Calculated properties

a-InGaZnO4 obtained at a quenching rate of 3 K ps⁻¹, O atom (bonded to 2 In and 1 Zn; to 2 In, 1 Ga and 1 Zn without the defect; 1.60 Å from the defect) at an O vacancy holding two H (charge +2; as one H on metal and a hydroxyl; the missing O was bonded to 1 In, 1 Ga and 2 Zn; nearest metals Ga at 1.9 Å, Zn at 2.1 Å, Zn at 2.5 Å, In at 2.6 Å and Ga at 3.5 Å) / LAK on r2SCAN geometries (remark: such values missed their lab check; a learned potential made the glass; includes a lasting rearrangement of the glass) / quadrupole coupling C_Q of ¹⁷O 4.13 MHz
amorphous In-Zn oxide (In:Zn = 5:1), O atom (bonded to 3 In; 3.08 Å from the defect) at interstitial H (charge -1; as H on metal; nearest metals In at 1.9 Å, In at 2.3 Å, Zn at 2.6 Å, Zn at 2.9 Å and In at 3.2 Å) / DFT-r2SCAN (remark: such values missed their lab check; a learned potential made the glass; usually not the lowest form at this charge) / quadrupole coupling C_Q of ¹⁷O 4.62 MHz / field-gradient asymmetry η 0.68
amorphous In-Ga-Zn oxide (In:Ga:Zn = 1:3:2), O atom (bonded to 2 In and 1 Ga; 3.40 Å from the defect) at interstitial H (charge -1; as a hydroxyl; nearest metals Zn at 2.6 Å, Ga at 2.6 Å, Ga at 2.7 Å, In at 3.3 Å and In at 3.3 Å) / HSE06 on r2SCAN geometries (remark: such values missed their lab check; a learned potential made the glass; metals trap two of the electrons, and in HSE06 such forms are almost never as stable as charge +1) / quadrupole coupling C_Q of ¹⁷O 3.92 MHz
amorphous multicomponent oxide with In, Ga and Zn cations in a mole ratio of 1:3:6, O atom (bonded to 1 Ga and 2 Zn; 2.60 Å from the defect) at an O vacancy holding two H (charge +2; as one H on metal and a hydroxyl; the missing O was bonded to 1 In, 1 Ga and 2 Zn; nearest metals Ga at 1.9 Å, Zn at 2.0 Å, Zn at 2.2 Å, In at 3.1 Å and Ga at 3.5 Å) / HSE06 on r2SCAN geometries (remark: such values missed their lab check; a learned potential made the glass; the sign means little, as η is near 1) / quadrupole coupling C_Q of ¹⁷O 3.05 MHz
amorphous multicomponent oxide with In, Ga and Zn cations in a mole ratio of 1:2:1, O atom (bonded to 2 In, 1 Ga and 1 Zn at 2.00 to 2.12 Å), defect-free, melt-quenched sample 2 / LAK on r2SCAN geometries (remark: such values missed their lab check; a learned potential made the glass) / quadrupole coupling C_Q of ¹⁷O -2.48 MHz
a-InZnO (In:Zn = 1:3), O atom (bonded to 2 In and 2 Zn; 3.80 Å from the defect) at an O vacancy holding one H (charge +1; as H on metal; the missing O was bonded to 2 In and 2 Zn; nearest metals Zn at 1.8 Å, Zn at 2.3 Å, In at 2.5 Å, In at 2.6 Å and Zn at 2.8 Å) / HSE06 on r2SCAN geometries (remark: such values missed their lab check; a learned potential made the glass) / quadrupole coupling C_Q of ¹⁷O 2.20 MHz
a-InGaO (In:Ga = 2:1), O atom (bonded to 3 In and 1 Ga; 3.02 Å from the defect) at interstitial H (charge -1; as H on metal; nearest metals In at 1.9 Å, In at 2.0 Å, In at 2.4 Å, Ga at 2.7 Å and Ga at 3.2 Å) / LAK on r2SCAN geometries (remark: such values missed their lab check; a learned potential made the glass; usually not the lowest form at this charge) / quadrupole coupling C_Q of ¹⁷O 2.44 MHz
amorphous multicomponent oxide with In, Ga and Zn cations in a mole ratio of 3:1:2, O atom (bonded to 2 In and 1 Ga at 1.84 to 2.21 Å), defect-free, melt-quenched sample 2 / LAK on r2SCAN geometries (remark: such values missed their lab check; a learned potential made the glass; the sign means little, as η is near 1) / quadrupole coupling C_Q of ¹⁷O -3.45 MHz
amorphous multicomponent oxide with In, Ga and Zn cations in a mole ratio of 2:1:2, O atom (bonded to 1 In, 1 Ga and 1 Zn; 3.11 Å from the defect) at an O vacancy (charge 0; the missing O was bonded to 2 In and 2 Zn; nearest metals Zn at 1.8 Å, In at 1.9 Å, Zn at 2.2 Å, In at 2.5 Å and In at 2.9 Å) / HSE06 on r2SCAN geometries (remark: such values missed their lab check; a learned potential made the glass; it may ionize in a larger cell) / quadrupole coupling C_Q of ¹⁷O -4.50 MHz
amorphous multicomponent oxide with In, Ga and Zn cations in a mole ratio of 5:1:6, O atom (bonded to 2 In and 2 Zn; 3.75 Å from the defect) at an O vacancy (charge +2; the missing O was bonded to 2 In and 2 Zn; nearest metals Zn at 2.0 Å, Zn at 2.4 Å, In at 2.4 Å, In at 2.7 Å and Zn at 3.0 Å) / LAK on r2SCAN geometries (remark: such values missed their lab check; a learned potential made the glass) / quadrupole coupling C_Q of ¹⁷O 2.69 MHz
amorphous multicomponent oxide with In, Ga and Zn cations in a mole ratio of 1:4:1, O atom (bonded to 1 In and 2 Ga; 3.54 Å from the defect) at interstitial H (charge +1; as a hydroxyl; nearest metals Ga at 2.5 Å, Ga at 2.5 Å, Ga at 2.7 Å, Ga at 2.7 Å and Ga at 2.8 Å) / DFT-r2SCAN (remark: such values missed their lab check; a learned potential made the glass) / quadrupole coupling C_Q of ¹⁷O 5.57 MHz / field-gradient asymmetry η 0.47
amorphous In-Ga oxide (In:Ga = 1:2), O atom (bonded to 2 In and 2 Ga; 2.90 Å from the defect) at interstitial H (charge -1; as a hydroxyl; nearest metals In at 2.6 Å, In at 2.8 Å, Ga at 2.9 Å, Ga at 3.0 Å and Ga at 3.4 Å) / LAK on r2SCAN geometries (remark: such values missed their lab check; a learned potential made the glass; metals trap two of the electrons, and in HSE06 such forms are almost never as stable as charge +1; the sign means little, as η is near 1) / quadrupole coupling C_Q of ¹⁷O 1.74 MHz
amorphous In-Zn oxide (In:Zn = 1:1), O atom (bonded to 2 In and 2 Zn; 3.82 Å from the defect) at interstitial H (charge -1; as H on metal; nearest metals Zn at 1.7 Å, Zn at 1.8 Å, In at 2.8 Å, Zn at 2.9 Å and Zn at 3.1 Å) / LAK on r2SCAN geometries (remark: such values missed their lab check; a learned potential made the glass; usually not the lowest form at this charge) / quadrupole coupling C_Q of ¹⁷O 2.06 MHz
amorphous Ga2O3, O atom (bonded to 3 Ga; 3.87 Å from the defect) at interstitial H (charge -1; as H on metal; nearest metals Ga at 1.6 Å, Ga at 2.8 Å, Ga at 2.9 Å, Ga at 3.0 Å and Ga at 3.2 Å) / LAK on r2SCAN geometries (remark: such values missed their lab check; a learned potential made the glass; usually not the lowest form at this charge) / quadrupole coupling C_Q of ¹⁷O 4.98 MHz
amorphous In-Ga-Zn oxide (In:Ga:Zn = 1:1:4), O atom (bonded to 2 In and 2 Zn; 2.39 Å from the defect) at an O vacancy holding one H (charge -1; as H on metal; the missing O was bonded to 1 In and 3 Zn; nearest metals Ga at 1.5 Å, In at 1.8 Å, Zn at 2.5 Å, Zn at 2.6 Å and Zn at 3.3 Å) / LAK on r2SCAN geometries (remark: such values missed their lab check; a learned potential made the glass; metals trap two of the electrons, and in HSE06 such forms are almost never as stable as charge +1) / quadrupole coupling C_Q of ¹⁷O -3.50 MHz
amorphous Ga-Zn oxide (Ga:Zn = 1:1), O atom (bonded to 1 Ga and 2 Zn; 2.81 Å from the defect) at an O vacancy holding one H (charge +1; as H on metal; the missing O was bonded to 3 Ga; nearest metals Ga at 1.7 Å, Ga at 2.0 Å, Ga at 2.7 Å, Zn at 3.2 Å and Zn at 3.2 Å) / LAK on r2SCAN geometries (remark: such values missed their lab check; a learned potential made the glass; the sign means little, as η is near 1) / quadrupole coupling C_Q of ¹⁷O 4.43 MHz
amorphous In2O3, O atom (bonded to 3 In; 3.35 Å from the defect) at an O vacancy holding one H (charge +1; as H on metal; the missing O was bonded to 4 In; nearest metals In at 2.2 Å, In at 2.2 Å, In at 2.4 Å, In at 2.6 Å and In at 3.6 Å) / DFT-r2SCAN (remark: such values missed their lab check; a learned potential made the glass; includes a lasting rearrangement of the glass) / quadrupole coupling C_Q of ¹⁷O 3.78 MHz / field-gradient asymmetry η 0.24
amorphous multicomponent oxide with In, Ga and Zn cations in a mole ratio of 4:2:3, O atom (bonded to 2 In and 2 Zn; 3.98 Å from the defect) at an O vacancy (charge +2; the missing O was bonded to 2 In, 1 Ga and 1 Zn; nearest metals Zn at 2.0 Å, In at 2.2 Å, Ga at 2.3 Å, In at 2.6 Å and Zn at 3.1 Å) / HSE06 on r2SCAN geometries (remark: such values missed their lab check; a learned potential made the glass) / quadrupole coupling C_Q of ¹⁷O -2.81 MHz
a-GaZnO (Ga:Zn = 1:2), O atom (bonded to 1 Ga and 3 Zn at 1.85 to 2.02 Å), defect-free, melt-quenched sample 1 / r2SCAN with semicore states (remark: such values missed their lab check; a learned potential made the glass) / quadrupole coupling C_Q of ¹⁷O 1.97 MHz
a-InGaO (In:Ga = 1:1), O atom (bonded to 3 In; to 3 In and 1 Ga without the defect; 3.84 Å from the defect) at an O vacancy (charge +2; the missing O was bonded to 3 In; nearest metals In at 1.9 Å, In at 2.3 Å, In at 2.4 Å, In at 3.1 Å and Ga at 3.2 Å) / LAK on r2SCAN geometries (remark: such values missed their lab check; a learned potential made the glass) / quadrupole coupling C_Q of ¹⁷O 4.02 MHz
amorphous multicomponent oxide with In, Ga and Zn cations in a mole ratio of 4:1:1, O atom (bonded to 3 In and 1 Zn; 2.56 Å from the defect) at interstitial H (charge -1; as a hydroxyl; nearest metals Ga at 2.3 Å, In at 2.4 Å, In at 2.6 Å, Zn at 2.7 Å and In at 2.7 Å) / HSE06 on r2SCAN geometries (remark: such values missed their lab check; a learned potential made the glass; metals trap two of the electrons, and in HSE06 such forms are almost never as stable as charge +1; the sign means little, as η is near 1) / quadrupole coupling C_Q of ¹⁷O -2.39 MHz
amorphous multicomponent oxide with In, Ga and Zn cations in a mole ratio of 2:1:1, O atom (bonded to 3 In and 1 Zn; 3.75 Å from the defect) at an O vacancy (charge +2; the missing O was bonded to 2 In, 1 Ga and 1 Zn; nearest metals Zn at 2.2 Å, Ga at 2.4 Å, In at 2.4 Å, In at 2.6 Å and Zn at 3.5 Å) / LAK on r2SCAN geometries (remark: such values missed their lab check; a learned potential made the glass) / quadrupole coupling C_Q of ¹⁷O 2.96 MHz
amorphous multicomponent oxide with In, Ga and Zn cations in a mole ratio of 10:1:1, O atom (bonded to 4 In at 2.16 to 2.29 Å), defect-free, melt-quenched sample 2 / LAK on r2SCAN geometries (remark: such values missed their lab check; a learned potential made the glass) / quadrupole coupling C_Q of ¹⁷O -3.21 MHz
amorphous In-Ga oxide (In:Ga = 1:5), O atom (bonded to 3 Ga; 3.15 Å from the defect) at interstitial H (charge +1; as a hydroxyl; nearest metals Ga at 2.3 Å, Ga at 2.6 Å, Ga at 2.6 Å, Ga at 2.7 Å and Ga at 2.9 Å) / DFT-r2SCAN (remark: such values missed their lab check; a learned potential made the glass) / quadrupole coupling C_Q of ¹⁷O 5.53 MHz / field-gradient asymmetry η 0.33